We ran HSE06 on a pair made of Zn replacing Al and Ga replacing Al in corundum (Al2O3) (charge 0, spin 1/2, about C1 symmetry, nucleus: Ga with 6 O at 1.89 to 2.09 Å, part of the defect, 4.26 Å from the atom with the most spin) (remark: HSE06, which gave the structure, may spread the hole too far; the isotropic part lacks core polarization) and found that its gallium-69 contact hyperfine constant is -10.2 MHz and its dipolar hyperfine coupling T(⁶⁹Ga) (A∥ = A_iso + 2T) is 0.24 MHz. We ran r2SCAN+rVV10 on the band of the Hf-N stretch of N bonded to two C and Hf (mixed with the rock of CH3 bonded to C; rock of CH3 bonded to N; the higher in wavenumber of 2 such; 2 modes per cell) at the reacting site after the step N-H* + Hf(NEtMe)4 → N-Hf(NEtMe)3* + HNEtMe on Si(100)-(2×1) surface made up of H–Si–Si–NH2 dimers with all NH2 groups on one side of the row (cell area 1.2 nm²) (remark: not checked against measurements; the product may have lower forms) and found that its surface-normal component of the infrared intensity per cell is 3.5 km/mol. When a surface Si atom (bonded to O and 2 C, and to O of the adsorbate; 1.3 Å below the adsorbate-free surface's top heavy atom) beside reacted O2 (turned into CH3O2 (with CH3 from the slab, on Si)) on amorphous SiO2 with 2.1 OSiMe3 and 2.1 OH per nm² (coverage 0.69 per nm²) is calculated with r2SCAN ΔSCF on r2SCAN+rVV10 geometries (remark: its lab check passed, but had no case like this; one small patch, and a learned potential made the glass; the surface is metastable, as it has a lower form; other products may be lower), the Si 2p3/2 core-level binding energy (CLBE, from the surface's pre-adsorption vacuum level, aligned to one measured peak) is 106.40 eV, the ΔBE(Si 2p3/2) vs. the substrate peak is -1.98 eV, the initial-state contribution to the substrate-referenced silicon 2p3/2 binding-energy shift is -1.80 eV and the final-state component of the Si 2p3/2 CLS (referenced to the substrate line) is -0.18 eV. When Lu on Hf's site next to interstitial Cu in monoclinic HfO2 (P21/c) (charge -1, spin 1/2, about C1 symmetry, nucleus: Lu with 7 O at 2.20 to 2.31 Å and 1 Cu at 2.64 Å, part of the defect, 2.64 Å from the atom with the most spin) is calculated with r2SCAN on HSE06 geometries (remark: this charge is never the stable one), the Voronoi spin population of the atom is 0.001 electrons. When a Ga atom (neighbours O at 1.87, 1.87 and 1.93 Å; H at 1.55 Å; nearest metal Zn at 2.80 Å; 1.55 Å from the defect) at an O vacancy holding two H (charge 0; as two H on metals; the missing O was bonded to 2 Ga and 1 Zn; nearest metals Ga at 1.7 Å, Ga at 1.9 Å, Zn at 2.0 Å, Zn at 3.0 Å and Ga at 3.1 Å) in amorphous Ga-Zn oxide (Ga:Zn = 2:1) is calculated with r2SCAN (remark: not checked against measurements; a learned potential made the glass; with the core hole its sign may differ), the initial-state gallium 1s core-electron binding energy minus its mean value in the film without defects is -0.06 eV and the initial-state Ga 1s core-level binding energy shift relative to the same atom in the defect-free structure is -0.40 eV. We ran PBEsol on r2SCAN geometries on Hf replacing Ta in hexagonal TaN (P-6m2, No. 187) (chemical-potential range limited by precipitation of the pure elements or by vacancies forming spontaneously, without other compounds as competing phases) (remark: not checked against measurements) and found that its solution energy of Hf under Ta-rich conditions, relative to bulk Hf is -0.31 eV and its solution energy of Hf under N-rich conditions, relative to bulk Hf is -2.98 eV. We ran B3LYP-D4/C-PCM on the fourth transition state in the aqueous cleavage of the B-N bond of B(NH2)(OH)-NHB(NH2)2 (a cluster model of boron nitride) by water (helped by H3PO4) (3 further explicit waters, etchant at 1 mol/L, associative path; at this point: B-N breaks) and found that its r(B–N_leaving) is 2.329 Å and its absolute value of the imaginary frequency is 161 cm-1. When SiMeCl3 adsorbed on bare monoclinic ZrO2(-111) (coverage 0.75 per nm², reacted: split into SiCH3Cl2 (on O and Zr) and Cl (on Zr), 1 Si-Cl bond opened) is calculated with r2SCAN+rVV10 (remark: not checked against measurements; other products may be lower), the reactive adsorption energy relative to the gas-phase molecule (negative = exothermic) is -2.95 eV. When the band of the umbrella of CH3 bonded to N (2 modes per cell) at the reacting site before the step N-Hf(NH2)(NEtMe)2* + NH3 → N-Hf(NH2)2(NEtMe)* + HNEtMe (earlier: Hf(NEtMe)4 binds at N-H and loses NEtMe as HNEtMe, then NH3 replaces the grafted group's NEtMe with NH2, releasing HNEtMe) on (0001) face of beta-Si3N4 carrying 6.0 NH2 sites and 6.0 NH sites per nm² (cell area 1.5 nm²) is calculated with PBEsol (remark: not checked against measurements; rough, from few k-points), the IR intensity per cell summed over both in-plane directions is 9.9 km/mol. When the reaction SiH2Cl2(g) → SiH2Cl* + Cl* (dissociative adsorption; SiH2Cl goes to the N atom and Cl to the Al atom) at two bonded surface atoms (bare Al and bare N) on bare AlN (11-20) surface (1.07 nm² supercell) is calculated with r2SCAN+rVV10 (remark: not checked against measurements), the reactant adsorption energy (negative if bound) is -2.63 eV and the ΔE from reactants at infinite separation to product is -3.03 eV. We ran r2SCAN+rVV10//rev-vdW-DF2 on the surface reaction CHC_ads → C2_ads + H_ads on Ru(0001) with 11.8 × 10¹⁴ cm⁻² of preadsorbed F (surface cell area 1.02 nm²) (remark: the same calculation in rev-vdW-DF2 missed its lab check on clean surfaces' barriers; the layer rearranges into a higher form than its reference, and a lower one may exist) and found that its reverse reaction barrier with respect to separately adsorbed products is 0.50 eV. We ran a mean-field microkinetic model on RPBE//rev-vdW-DF2 (worse than guessing on published processes) on thermal-mode ALD Ir on Ir(111) (precursor: Ir(CH2CHCH2)(CO)3, co-reactant: H2O) (doses: 10 Pa for 2 s then 100 Pa for 10 s, with 5 s purges) (remark: this model missed its lab check; the model has no sink for the precursor's carbon, so any that stays limits growth; unlimited, CVD-like growth from an endless supply of gas, with solid C favoured) and found that its net growth per cycle of iridium at a deposition temperature of 200 °C is 1.5 atoms/nm², its net growth per cycle of iridium at a deposition temperature of 300 °C is 41 atoms/nm² and its net growth per cycle of iridium at a deposition temperature of 400 °C is 1900 atoms/nm². When a polar o-phase (Pca21) Hf0.5Zr0.5O2 (111) layer between two grounded Ir (111) contacts (6 cation planes thick, ordered alloy, fcc Ir strained to fit the film, abrupt single-domain model, polarization counted from cubic fluorite, with 1/2 O added for each outermost cation at its top interface, polarized toward the top interface) is calculated with r2SCAN+rVV10 (remark: not checked against measurements; includes any change in the interface's reconstruction), the uncorrected oxygen incorporation energy at the stoichiometric interface with respect to O2 at 0 K is -2.27 eV per O added. We ran ωB97M-V/SMD//B3LYP-D4 on the second transition state in the aqueous cleavage of the Si-C bond of SiF3-C≡CH (a cluster model of a low-k film, as made or after a plasma) by water (3 further explicit waters, in pure water, associative path; at this point: H transfer) and found that its Wiberg bond order between the central Si and the leaving C is 0.72, its partial charge on the central Si from IAO population analysis is 1.94 e and its partial charge on the leaving carbon from intrinsic atomic orbital analysis is -0.49 e. We ran binary-encounter-Bethe (BEB) theory on G0W0 levels//ωB97X-D3(BJ) on gaseous SeCl(NHMe) (name: chloro(methylamido)selenium) (remark: not checked against measurements) and found that its electron-impact ionization rate constant (Maxwellian EEDF, T_e = 2 eV) is 4.9e-16 m³/s, its electron-impact ionization rate constant (Maxwellian EEDF, T_e = 3 eV) is 3.6e-15 m³/s, its electron-impact ionization rate constant (Maxwellian EEDF, T_e = 5 eV) is 2.1e-14 m³/s and its electron-impact ionization rate constant (Maxwellian EEDF, T_e = 10 eV) is 1e-13 m³/s. When the gas-phase ligand exchange HfF4 + SiH(CH3)3 → HfHF3 + SiF(CH3)3 is calculated with PW6B95-D3(BJ)//ωB97X-D3(BJ) (remark: not checked against measurements), the H(TS) − H(separated reactants) at 298 K on the singlet (S = 0) surface is 69.2 kJ/mol. When the Mn-Mn pair (Mn on Mo's site) in Mo (Im-3m) (108-site supercell, 4.48 Å apart, on lattice sites 4.46 Å apart, sharing 2 host neighbours, parallel moments) is calculated with RPBE on rescaled r2SCAN geometries (remark: the same calculation in r2SCAN missed its lab check on indium's pairs in Cu and Ag; the functionals find different magnetic states), the binding energy (positive for attraction) is -0.015 eV. We ran LAK with a full core hole on r2SCAN geometries on an O atom (neighbours Ga at 1.85 Å (which has 4 O), Zn at 1.93 Å (4 O), Zn at 2.03 Å (4 O)) in amorphous In-Ga-Zn oxide (In:Ga:Zn = 1:3:6) (defect-free, quenched sample 8, 1 eV broadening, energy scale calibrated to ZnO's measured peak) (remark: not checked against measurements; a learned potential made the glass) and found that its O K-edge absorption intensity at the top of peak 1 of 3 (as a cross section) is 1.02 Mb, its O K-edge XAS intensity at the top of peak 2 of 3 (as a cross section) is 0.81 Mb and its peak absorption cross section σ_peak at the oxygen K edge (3rd peak out of 3) is 0.45 Mb. We ran RPBE//rev-vdW-DF2 on the elementary step *SiH2I2 → *SiH2I + *I on Si-terminated C54-TiSi2(111) in the presence of 4.4 preadsorbed CH3CH(CH3)O per nm² (surface cell area 1.36 nm²) (remark: the surface itself rearranges; the layer rearranges into a higher form than its reference, and a lower one may exist; the layer has a lower arrangement that the search missed; counts from the reactant's rearranged layer; the top may be too high, as its layer is in a higher form than the reactant's; the search may have missed a lower arrangement of the layer; getting through the layer probably has a higher barrier; no saddle, and the path may rise further) and found that its energy of the highest point on the proposed reaction path with respect to the isolated adsorbed products is 0.29 eV. When vacancy-mediated migration of Si in cubic HfC (Fm-3m, No. 225) (substitutional on the C site, paired with V_C) is calculated with r2SCAN (remark: this method missed its lab check), the diffusion activation energy at constant vacancy concentration is 3.01 eV. When HF/HCl etching of the Si–O bond of Si(OH)2–O in the cyclic cluster Si(OH)2O(SiH2O) modelling strained SiO2, in aqueous solution (extra explicit H2O: 3, etchant: 1 mol/L, preassociated, mechanism: associative) is calculated with DLPNO-CCSD(T)/CBS//B3LYP-D4 plus ωB97M-V/SMD solvation (remark: this method missed its lab check; no saddle was found, so a constrained structure stands in for it; in ωB97M-V/SMD it lies below a neighboring minimum, so is no barrier from that side), the free energy of the second transition state (Si–O bond breaking and hydrogen transfer) with respect to the isolated reactants at 25 °C is -26.2 kJ/mol. We ran transition-state theory on PBEsol with r2SCAN+rVV10's prefactor on isolated Mn(ads) on biaxially strained Ta(110) (ε = −1.5%, compressive) (remark: not checked against measurements) and found that its site-to-site jump frequency per path along the easiest direction at 25 °C is 1.8e+06 s⁻¹, its site-to-site jump frequency per path along the easiest direction at 100 °C is 3.1e+07 s⁻¹, its site-to-site jump frequency per path along the easiest direction at 250 °C is 7.9e+08 s⁻¹ and its site-to-site jump frequency per path along the easiest direction at 400 °C is 4.8e+09 s⁻¹. We ran HSE06 on interstitial Ar in Pb2ZrTiO6 (R3m) (remark: a lower state may be missing; the carriers may be the host's own; the host's gap is unsure; the guest may have taken a host atom's site; this method missed its lab check) and found that its trap level E_t − E_v (0/2+) is 1.61 eV and its trap depth E_c − E_t (0/2+) is 2.31 eV. When the rupture of the Si–N linkage of SiH(OH)2-NHSiH3, a molecular model of silicon nitride, by HF together with H3PO4 in aqueous medium (extra explicit H2O: 3, etchant: 1 mol/L, preassociated, mechanism: associative) is calculated with ωB97M-V/C-PCM//B3LYP-D4 (remark: this method missed its lab check; the change with temperature is unreliable; ωB97M-V's Si-N barriers are far below those from measured etch rates), the log10 of the reaction rate per bond in 1/s from the Eyring equation at 80 °C with the preassociated etchant complex at 1 M is 4.1 and the log10 of the reaction rate per bond in 1/s from the Eyring equation at 160 °C with the preassociated etchant complex at 1 M is 3.8. We ran r2SCAN with half a core hole on an O atom (neighbours Ga at 1.77 Å (which has 3 O), Zn at 1.98 Å (4 O), In at 2.10 Å (5 O); 3.03 Å from the defect) at an O vacancy (charge 0; the missing O was bonded to 1 In and 2 Ga; nearest metals Ga at 1.6 Å, In at 1.9 Å, Ga at 2.4 Å, Zn at 2.8 Å and In at 3.6 Å) in amorphous mixed oxide of indium, gallium and zinc in the atomic proportions 1:2:1 (1 eV broadening applied, energy calibrant: measured ZnO peak) (remark: such values missed their lab check; a learned potential made the glass) and found that its O K-edge absorption threshold (taken at a cross-section of 0.25 Mb) is 531.56 eV, its O K-edge absorption centroid position in the 528–548 eV window is 539.04 eV, its O K-edge XANES peak energy (peak 1 of 3) is 533.0 eV, its O K-edge absorption peak energy (2nd of 3 peaks) is 537.8 eV and its hν at O K-edge XAS peak 3 of 3 is 546.3 eV. When H substituting for O (H_O) in amorphous In2O3 simulated with 150-atom cells (average over sites) is calculated with r2SCAN (remark: a learned potential made the glass; not checked against measurements; leaves out levels buried in the valence band, so may be too shallow; some of its traps are shallow in r2SCAN, and may ionise in a larger cell), the E_d − E_C (filled KS defect level), q = -1 is 0.10 eV. We ran r2SCAN on an O atom (bonded to 1 Ga and 2 Zn; 2.82 Å from the defect) at an O vacancy holding one H (charge -1; as H on metal; the missing O was bonded to 3 In; nearest metals In at 1.7 Å, In at 1.7 Å, In at 2.2 Å, Zn at 3.1 Å and Zn at 3.3 Å) in amorphous InGaZnO4 with a low mass density of 4.75 g cm⁻³ (remark: not checked against measurements; a learned potential made the glass; it may ionize in a larger cell; metals trap two of the electrons, and in HSE06 such forms are almost never as stable as charge +1; without the cell's charged background, about 0.2 eV higher per unit of positive charge; with the core hole its sign may differ) and found that its initial-state oxygen 1s core-electron binding energy minus its mean value in the film without defects is -0.14 eV and its initial-state O 1s core-level binding energy shift relative to the same atom in the defect-free structure is 0.25 eV. We ran HSE06 on r2SCAN+rVV10 geometries on HfO2:La,V (3.12 and 3.12 cat%, respectively) in the monoclinic P21/c phase (no applied stress, one SQS realization with cell contents Hf30LaVO64) (remark: not checked against measurements) and found that its computed band gap (counting any defect levels) is 2.89 eV. When the reaction SiH3CH3* → SiH2CH3* + H* on Ni/Si-terminated NiSi(111) precovered with 1.9 (EtCp) per nm² (surface cell area 1.54 nm²) is calculated with RPBE//rev-vdW-DF2 (remark: any barrier to entering the layer is left out; no saddle was found on the path; the top lies below the separated reactants or products), the E_a,app along the proposed path (gas-phase reactant as reference) is 0.41 eV. When the reaction SiBr3Cl* → SiBr2Cl* + Br* on Sc/Si-terminated ScSi(010) (axes c < a < b) is calculated with harmonic transition-state theory on RPBE//rev-vdW-DF2 (remark: it probably has a faster way to split; the saddle is mainly another motion than the bond's breaking), the log₁₀ of the forward rate constant k_f (s⁻¹) at 200 °C is 12.3, the log₁₀ of the forward rate constant k_f (s⁻¹) at 300 °C is 12.3, the log₁₀ of the forward rate constant k_f (s⁻¹) at 400 °C is 12.3, the log10 k_b (s⁻¹ per site, unit coverages) at 300 °C is -1.0 and the log10 of the fraction of gas-phase collisions with the surface that lead to reaction at 300 °C is 0.0. We ran DD-r2SCAN + one-dimensional multiphonon theory with HSE06 coupling on vanadium replacing Si in zinc-blende SiC (total spin moment of 1 μB in the 0 charge state and 2 μB in the -1 charge state) (remark: other routes probably dominate; depends on where the coupling is taken; such values missed their lab check badly, and real capture can be far faster) and found that its σ_n(T = 300 K) for direct multiphonon capture of an electron at a defect of charge 0 is 9.7e-21 cm². We ran LAK on r2SCAN geometries on an O atom (bonded to 1 In and 2 Ga at 1.85 to 2.08 Å) in amorphous In-Ga oxide (In:Ga = 1:1) (defect-free, quenched sample 5) (remark: such values missed their lab check; a learned potential made the glass) and found that its ¹⁷O quadrupole coupling C_Q (eQV_zz/h) is 3.78 MHz.